When a neutral missing gallium atom (V(Ga)) (site 1 of 2) in InGa2AlO6 (R3) (40-atom supercell, referenced to the pure elements) is calculated with DFT-PBE, the formation energy is 8.79 eV.

When a neutral missing gallium atom (V(Ga)) (site 1 of 2) in β-digallium triselenide (Cc) (Ga-rich case, periodic cell with 30 atoms) is calculated with AM05 (remark: doubtful: it includes the strain energy of another functional's geometry), the formation energy is 2.82 eV.

We ran DFT-r2SCAN on a neutral missing sulfur atom (V(S)) (site 1 of 2) in Cd3SSe2 (Cm) (36-atom supercell, referenced to the pure elements) and found that its formation energy is 3.13 eV.

We ran PET-MAD-S 1.6 (machine-learned potential) on a neutral aluminum interstitial (Al(i)) in GaAlSbAs (R3m) (28-atom supercell, referenced to the pure elements) and found that its formation energy is 1.88 eV.

We ran DFT-PBE on a neutral Si vacancy in Hf5Si3 (P63/mcm) (32-atom cell, Si-rich) and found that its formation energy is 3.90 eV.

We ran DFT (LDA) on a neutral missing vanadium atom (Va(V)) in ScV4N5 (P4/mmm) (30-atom supercell, referenced to the pure elements) (remark: doubtful: it includes the strain energy of another functional's geometry) and found that its formation energy is 3.85 eV.

We ran MACE-MPA-0 (machine-learned potential) on a neutral O vacancy (next to 3 Mg and 3 Zn) in Mg2ZnO3 (C2/m) (under -1% of biaxial strain in the (11-20) plane ({110} on the underlying cubic axes), 24-atom cell, from the pure elements) and found that its formation energy is 5.62 eV.

When a neutral germanium-on-silicon antisite defect (Ge(Si)) (site 1 of 5) in Si5C3Ge2 (Cm) (30-atom supercell, referenced to the pure elements) is calculated with r2SCAN+rVV10 (remark: doubtful: it includes the strain energy of another functional's geometry), the formation energy is 0.56 eV.

We ran PBE+D3(BJ) on a neutral missing selenium atom (V(Se)) (site 4 of 6) in HfSnPtSe6 (P3m1) (36-atom supercell, referenced to the pure elements) and found that its formation energy is 3.89 eV.

When a neutral Al vacancy in ScAlN2 (P4/mmm) (32-atom cell, from the pure elements) is calculated with PET-OMat-S (machine-learned potential), the formation energy is 5.84 eV.

We ran DFT (LDA) on a neutral copper interstitial defect (Cu(i)) in SiGe (I-4m2) (Si-rich case, periodic cell with 30 atoms) (remark: doubtful: it includes the strain energy of another functional's geometry) and found that its formation energy is 1.46 eV.

We ran MACE-MPA-0 (machine-learned potential) on a neutral missing aluminum atom (V(Al)) (site 1 of 3) in InAl3O6 (R3) (40-atom supercell, referenced to the pure elements) and found that its formation energy is 10.92 eV.

We ran MACE-MPA-0 (machine-learned potential) on a neutral chlorine-on-calcium antisite defect (Cl(Ca)) in CaCH2O3Cl (C2/m) (32-atom supercell, referenced to the pure elements) and found that its formation energy is 9.40 eV.

We ran r2SCAN+SOC on a neutral hydrogen interstitial defect (H(i)) in Re2C (P6_3/mmc) (C-rich case, periodic cell with 24 atoms) (remark: doubtful: it includes the strain energy of another functional's geometry) and found that its formation energy is 0.70 eV.

When a neutral missing selenium atom (V(Se)) in Cd2HgS2Se (P3m1) (+1.6% biaxial epitaxial strain on (0001) (ordered-phase indexing), 24-atom simulation cell, elemental phases as reference) is calculated with DFT-PBE, the formation energy is 1.52 eV.

We ran DFT-PBE on a neutral Fe vacancy in Fe3N (P6322) (24-atom cell, Fe-rich) and found that its formation energy is 1.14 eV.

We ran MACE-MPA-0 (machine-learned potential) on a neutral missing silicon atom (V(Si)) in cadmium silicon arsenide (R3m) (28-atom supercell, referenced to the pure elements) and found that its formation energy is 0.18 eV.

We ran DFT-r2SCAN on a neutral missing iodine atom (V(I)) in silver(I) iodide (I-4m2) (in-plane strain: +3% biaxial, plane: (001), cell size: 32 atoms, μ_Ag at the Ag-rich limit) (remark: doubtful: it includes the strain energy of another functional's geometry) and found that its formation energy is 2.73 eV.

When a neutral missing oxygen atom (V(O)) (6-fold site) in hexagonal lanthanum(III) oxide (O-rich case, periodic cell with 30 atoms) is calculated with SevenNet-0 (machine-learned potential), the formation energy is 5.99 eV.

We ran PET-OMat-S (machine-learned potential) on a neutral aluminum-on-copper antisite defect (Al(Cu)) in Cu2InAlO4 (P-3m1) (32-atom supercell, referenced to the pure elements) and found that its formation energy is -0.60 eV.

When a neutral selenium vacancy (V(Se)) in trigonal selenium (27-atom supercell, referenced to the pure elements) is calculated with PBE+D3(BJ) (remark: doubtful), the formation energy is 1.41 eV.

We ran DFT-PBEsol on a neutral hydrogen interstitial (H(i)) in alpha-potassium hydrogen fluoride (I4/mcm) (32-atom supercell, referenced to the pure elements) (remark: doubtful: the cell's symmetry or starting geometry may have kept it from a lower structure) and found that its formation energy is 4.07 eV.

We ran DFT (LDA) on a neutral indium-on-antimony antisite defect (In(Sb)) (next to 1 Ga and 3 In) in In2GaAlSb4 (R3m) (32-atom supercell, referenced to the pure elements) (remark: doubtful: it includes the strain energy of another functional's geometry) and found that its formation energy is 1.08 eV.

We ran PET-OMat-S (machine-learned potential) on a neutral arsenic interstitial (As(i)) in Al6As5Sb (P3m1) (36-atom supercell, referenced to the pure elements) and found that its formation energy is 2.59 eV.

When a neutral missing palladium atom (V(Pd)) in palladium diselenide (Pa-3) (Pd-rich case, periodic cell with 24 atoms) is calculated with DFT-PBEsol, the formation energy is 0.85 eV.

We ran MACE-MPA-0 (machine-learned potential) on a neutral Al vacancy (site 3 of 3) in ScGa4Al3N8 (Pm) (32-atom cell, from the pure elements) and found that its formation energy is 8.19 eV.

We ran DFT-PBE on a neutral missing phosphorus atom (V(P)) in CaZnPI (R3m) (28-atom supercell, referenced to the pure elements) and found that its formation energy is 3.57 eV.

When a neutral lithium interstitial defect (Li(i)) in In2Ga2SSe3 (P3m1) (32-atom supercell, referenced to the pure elements) is calculated with DFT (LDA) (remark: doubtful: it includes the strain energy of another functional's geometry), the formation energy is -0.92 eV.

We ran SevenNet-0 (machine-learned potential) on a neutral missing oxygen atom (V(O)) (site 2 of 6) in Ba2SrTi3O9 (P4mm) (30-atom supercell, referenced to the pure elements) and found that its formation energy is 4.84 eV.

We ran DFT (LDA) on a neutral boron-on-nitrogen antisite defect (B(N)) in B2NP (R3m) (28-atom supercell, referenced to the pure elements) (remark: doubtful: it includes the strain energy of another functional's geometry) and found that its formation energy is 2.84 eV.

We ran optB86b-vdW on a neutral missing tantalum atom (V(Ta)) in M'-type yttrium tantalate (24-atom supercell, referenced to the pure elements) (remark: doubtful: it includes the strain energy of another functional's geometry) and found that its formation energy is 17.54 eV.

When a neutral missing fluorine atom (V(F)) in rubidium calcium fluoride (Pm-3m) (40-atom supercell, referenced to the pure elements) is calculated with DFT-PBEsol, the formation energy is 6.38 eV.